Q: What does DFT-r2SCAN give for Aurivillius-phase strontium bismuth tantalate (Cmc2₁, No. 36)?
A: The √⟨u_a²⟩ of Ta at 298 K is 0.066 Å, the r.m.s. amplitude of vibration of tantalum parallel to the b axis at 298 K is 0.053 Å, the √⟨u_c²⟩ of Ta at 298 K is 0.053 Å, the √⟨u_a²⟩ of O at 298 K is 0.092 Å, the r.m.s. amplitude of vibration of oxygen parallel to the b axis at 298 K is 0.092 Å and the √⟨u_c²⟩ of O at 298 K is 0.092 Å.

Task: estimate the DFT-r2SCAN result for Ni₄B₃ (C2/c, No. 15).
Answer: √⟨u_a²⟩ of Ni at 298 K 0.065 Å, r.m.s. amplitude of vibration of nickel parallel to the b axis at 298 K 0.063 Å, √⟨u_c²⟩ of Ni at 298 K 0.072 Å, √⟨u_a²⟩ of B at 298 K 0.068 Å, r.m.s. amplitude of vibration of boron parallel to the b axis at 298 K 0.076 Å and √⟨u_c²⟩ of B at 298 K 0.074 Å